DFT results

With r2SCAN ΔSCF on r2SCAN+rVV10 geometries, we obtain for a C atom (in CH3AlCl; bonded to 3 H and Al) of reacted AlMe2Cl (split into CH3AlCl (on Ge and Si) and CH3 (on Si)) on pristine Si0.5Ge0.5(100) with buckled dimers in a p(2×2) arrangement (adsorbed at an areal density of 0.82/nm²) (remark: its lab check passed, but had no case like this; one random arrangement of the alloy; other products may be lower) a C 1s core ionization energy (relative to the vacuum level of the surface with no adsorbate, calibrated using one experimental peak) of 288.88 eV.
Calculations on a C atom (in C2H5N; bonded to 2 H and N, and to Ir of the surface) of the adsorbed product of the step NMe2* → MeN=CH2* + H* (earlier: NMe2 is adsorbed alone) on clean Ir(111) surface (adsorbed at an areal density of 0.98/nm²) with PBEsol ΔSCF on r2SCAN+rVV10 geometries (remark: its lab check passed, but had no case like this; the product may have lower forms) yield a BE(C 1s) relative to the Fermi edge with single-line experimental calibration of 284.16 eV.
Calculations on a C atom (in C8H13Pt; bonded to 3 H and Pt; one of 2 alike) of the adsorbed product of the step Pt(MeCp)Me3 → Pt(MeCp)Me2* + Me* on clean Al(111) surface (adsorbed at an areal density of 0.91/nm²) with PBEsol ΔSCF on r2SCAN+rVV10 geometries (remark: its lab check passed, but had no case like this; the product may have lower forms) yield a BE(C 1s) relative to the Fermi edge with single-line experimental calibration of 283.92 eV.
Calculations on a C atom (bonded to 2 H, C and Al; one of 3 alike) of intact adsorbed AlEt3 on Ge(100)-p(2×2) (clean, buckled dimers) (adsorbed at an areal density of 0.78/nm²) with r2SCAN ΔSCF on r2SCAN+rVV10 geometries (remark: its lab check passed, but had no case like this; at best metastable, as a reacted form is lower) yield a C 1s core ionization energy (relative to the vacuum level of the surface with no adsorbate, calibrated using one experimental peak) of 287.69 eV.
Calculations on a C atom (in C7H13N2Ti; bonded to H, 2 C and Ti; one of 5 alike) of the adsorbed product of the step N-Ti(C5H5)(NMe2)2* + NH3 → N-Ti(C5H5)(NH2)(NMe2)* + HNMe2 (earlier: TiCp(NMe2)3 binds at N-H and loses NMe2 as HNMe2) on fully NH-covered TiN(111), with NH on the N sites that continue the bulk lattice (adsorbed at an areal density of 1.08/nm²) with RPBE ΔSCF on r2SCAN+rVV10 geometries (remark: its lab check passed, but had no case like this; an idealized termination; the product may have lower forms; the hole is probably overscreened in this small cell; a charge-transfer final state, so the main line may lie higher) yield a BE(C 1s) relative to the Fermi edge with single-line experimental calibration of 285.39 eV.
With r2SCAN ΔSCF on r2SCAN+rVV10 geometries, we obtain for a C atom (bonded to 3 H and Al, and to Ti of the surface) of intact adsorbed AlMe3 on clean anatase TiO2(101) surface (adsorbed at an areal density of 0.86/nm²) (remark: its lab check passed, but had no case like this) a C 1s core ionization energy (relative to the vacuum level of the surface with no adsorbate, calibrated using one experimental peak) of 288.61 eV.
With r2SCAN ΔSCF on r2SCAN+rVV10 geometries, we obtain for a surface C atom (bonded to 4 H; 0.7 Å above the adsorbate-free surface's top heavy atom) beside reacted atomic H (turned into CH4 (with CH3 from the slab, with no bond to the surface)) on low-cristobalite SiO2 (101) facet carrying trimethylsilyloxy groups at 2.4/nm² and OH at 2.4/nm² (adsorbed at an areal density of 0.61/nm²) (remark: its lab check passed, but had no case like this; one of several forms of this termination; other products may be lower) a C 1s core ionization energy (relative to the vacuum level of the surface with no adsorbate, calibrated using one experimental peak) of 289.74 eV.
Calculations on a C atom (bonded to 2 H, N and C; C-N 1.46 Å, C-C 1.53 Å; one of 3 alike) of intact adsorbed Hf(NEtMe)4 on fluorinated monoclinic HfO2(-111), with 18.3 F per nm² (coverage 0.76 per nm²) with r2SCAN ΔSCF on r2SCAN+rVV10 geometries (remark: its lab check passed, but had no case like this; the surface is metastable, as it has a lower form; a bond of the surface opens) yield a C 1s core ionization energy (relative to the vacuum level of the surface with no adsorbate, calibrated using one experimental peak) of 291.65 eV.
Calculations on a C atom (bonded to 3 H and N; one of 4 alike) of intact adsorbed Zr(NEtMe)4 on clean Cu(111) surface (adsorbed at an areal density of 0.67/nm²) with r2SCAN ΔSCF on r2SCAN+rVV10 geometries (remark: its lab check passed, but had no case like this) yield a BE(C 1s) relative to the Fermi edge with single-line experimental calibration of 285.31 eV.
Calculations on a C atom (in a molecule with no bond to the surface; bonded to O and 3 C; one of 4 alike) of intact adsorbed Hf(OtBu)4 on hydroxylated (0001) surface of α-Al2O3 with a bridging OH density of 15.3 nm⁻² (adsorbed at an areal density of 0.73/nm²) with PBEsol ΔSCF on r2SCAN+rVV10 geometries (remark: its lab check passed, but had no case like this) yield a C 1s core ionization energy (relative to the vacuum level of the surface with no adsorbate, calibrated using one experimental peak) of 291.17 eV.
With r2SCAN ΔSCF on r2SCAN+rVV10 geometries, we obtain for a C atom (in C11H19O2; bonded to 3 H and C; one of 6 alike) of reacted 2,2,6,6-tetramethyl-3,5-heptanedione (enol) (split into C11H19O2 (on Cu) and H (on O)) on bare Cu2O(111) (coverage 0.81 per nm²) (remark: its lab check passed, but had no case like this; another termination may be more stable; the surface is metastable, as it has a lower form; includes a rearrangement of the slab; other products may be lower) a C 1s core ionization energy (relative to the vacuum level of the surface with no adsorbate, calibrated using one experimental peak) of 289.72 eV.
With PBEsol ΔSCF on r2SCAN+rVV10 geometries, we obtain for a C atom (bonded to F and 2 C; one of 2 alike) of intact adsorbed hexafluorobutadiene on clean (110)-oriented GaAs surface (adsorbed at an areal density of 0.74/nm²) (remark: its lab check passed, but had no case like this; less sure, as electrons probably drifted into a level that the hole pulls down) a C 1s core ionization energy (relative to the vacuum level of the surface with no adsorbate, calibrated using one experimental peak) of 291.86 eV.
Calculations on a C atom (in C5HF6O2; bonded to 3 F and C; one of 2 alike) of reacted hexafluoroacetylacetone (enol) (split into C5HF6O2 (on In) and H (on O)) on fluorinated bixbyite In2O3(111) with a bridging fluorine density of 3.4 × 10¹⁴ cm⁻² (adsorbed at an areal density of 0.56/nm²) with HSE06 ΔSCF on r2SCAN+rVV10 geometries (remark: its lab check passed, but had no case like this; other products may be lower) yield a C 1s core ionization energy (relative to the vacuum level of the surface with no adsorbate, calibrated using one experimental peak) of 298.15 eV.
With r2SCAN ΔSCF on r2SCAN+rVV10 geometries, we obtain for a C atom (bonded to H, 2 C and Mo, and to Ru of the surface) of intact adsorbed Mo(C6H6)2 on O-precovered Ru(0001) (0.25 ML, hcp sites, 2×2) (adsorbed at an areal density of 0.99/nm²) (remark: its lab check passed, but had no case like this; partly dissociated, with a bond stretched by over 18%; at best metastable, as a reacted form is lower; a bond of the surface opens) a BE(C 1s) relative to the Fermi edge with single-line experimental calibration of 284.48 eV.
With RPBE ΔSCF on r2SCAN+rVV10 geometries, we obtain for a C atom (in C2H6Ga; bonded to 3 H and Ga, and to W of the surface) of the adsorbed product of the step GaMe3 → GaMe2* + Me* on clean W(110) surface (adsorbed at an areal density of 0.88/nm²) (remark: its lab check passed, but had no case like this; the product may have lower forms) a BE(C 1s) relative to the Fermi edge with single-line experimental calibration of 283.46 eV.
Calculations on a C atom (bonded to N and 3 C; one of 2 alike) of intact adsorbed SiH2(NHtBu)2 on bare monoclinic-phase ZrO2 (-111) substrate (adsorbed at an areal density of 0.75/nm²) with HSE06 ΔSCF on r2SCAN+rVV10 geometries (remark: its lab check passed, but had no case like this) yield a C 1s core ionization energy (relative to the vacuum level of the surface with no adsorbate, calibrated using one experimental peak) of 291.13 eV.
With HSE06 ΔSCF on r2SCAN+rVV10 geometries, we obtain for a C atom (bonded to 3 H and N; one of 2 alike) of intact adsorbed SiMe3(NMe2) on clean Si(111)-(2×2) adatom–rest-atom surface (adsorbed at an areal density of 0.65/nm²) (remark: its lab check passed, but had no case like this; the real surface's full reconstruction is left out) a C 1s core ionization energy (relative to the vacuum level of the surface with no adsorbate, calibrated using one experimental peak) of 291.59 eV.
With HSE06 ΔSCF on r2SCAN+rVV10 geometries, we obtain for a C atom (in C6H14O2Ti; bonded to H, O and 2 C; one of 2 alike) of the adsorbed product of the step O-H* + O-Ti(OiPr)3* → (O)2Ti(OiPr)2* + iPrOH (earlier: Ti(OiPr)4 binds at O-H and loses OiPr as iPrOH) on amorphous InGaZnO4 surface with OH at an areal density of 6.9 nm⁻² (adsorbed at an areal density of 0.86/nm²) (remark: its lab check passed, but had no case like this; one small patch, and a learned potential made the glass; the surface is metastable, as it has a lower form; the product may have lower forms) a C 1s core ionization energy (relative to the vacuum level of the surface with no adsorbate, calibrated using one experimental peak) of 291.39 eV.
Calculations on a C atom (in C11H10Co2O5; bonded to O and Co, and to Co of the surface) of the adsorbed product of the step CCTBA → CO* + C11H10Co2O5* (CCTBA dissociates at its Co-C bond) on clean Co(0001) surface (adsorbed at an areal density of 1.19/nm²) with PBEsol ΔSCF on r2SCAN+rVV10 geometries (remark: its lab check passed, but had no case like this; the product may have lower forms) yield a BE(C 1s) relative to the Fermi edge with single-line experimental calibration of 285.72 eV.
With HSE06 ΔSCF on r2SCAN+rVV10 geometries, we obtain for a C atom (in C5H7O2; bonded to 3 H and C; one of 2 alike) of reacted acetylacetone (enol) (split into C5H7O2 (on Zn) and H (on O)) on bare wurtzite ZnO(10-10) surface (adsorbed at an areal density of 0.75/nm²) (remark: other products may be lower) a C 1s core ionization energy (relative to the vacuum level of the surface with no adsorbate, calibrated using one experimental peak) of 290.36 eV.
Calculations on a C atom (bonded to H, 2 C and Co, and to Ni of the surface) of intact adsorbed CoCp2 on pristine NiSi(010) in the Pnma setting with b as the smallest lattice parameter (adsorbed at an areal density of 0.89/nm²) with r2SCAN ΔSCF on r2SCAN+rVV10 geometries (remark: its lab check passed, but had no case like this; the thin slab distorts; the surface is metastable, as it has a lower form; partly dissociated, with a bond stretched by over 18%; a bond of the surface opens) yield a BE(C 1s) relative to the Fermi edge with single-line experimental calibration of 284.62 eV.
With r2SCAN ΔSCF on r2SCAN+rVV10 geometries, we obtain for a C atom (in C11H19O2; bonded to 3 H and C; one of 6 alike) of reacted 2,2,6,6-tetramethyl-3,5-heptanedione (enol) (split into C11H19O2 (on Mo) and H (on O)) on Mo(110) with half a monolayer of O adsorbed at three-fold hollows in a (2×1) pattern (adsorbed at an areal density of 0.55/nm²) (remark: its lab check passed, but had no case like this; other products may be lower) a BE(C 1s) relative to the Fermi edge with single-line experimental calibration of 284.86 eV.
Calculations on a C atom (in C5H7O2; bonded to O and 2 C; one of 2 alike) of reacted acetylacetone (enol) (split into C5H7O2 (on Y) and H (on O)) on bare bixbyite Y2O3(111) (coverage 0.52 per nm²) with r2SCAN ΔSCF on r2SCAN+rVV10 geometries (remark: its lab check passed, but had no case like this; other products may be lower; less sure, as electrons probably drifted into a level that the hole pulls down) yield a C 1s core ionization energy (relative to the vacuum level of the surface with no adsorbate, calibrated using one experimental peak) of 291.99 eV.
Calculations on a C atom (in C6H16NSi; bonded to 3 H and C; one of 4 alike) of reacted SiH3(NiPr2) (split into C6H16NSi (on Ga and O) and H (on Ga)) on β-Ga2O3 (010) surface without adsorbates (adsorbed at an areal density of 0.73/nm²) with r2SCAN ΔSCF on r2SCAN+rVV10 geometries (remark: its lab check passed, but had no case like this; the surface is metastable, as it has a lower form; other products may be lower) yield a C 1s core ionization energy (relative to the vacuum level of the surface with no adsorbate, calibrated using one experimental peak) of 290.78 eV.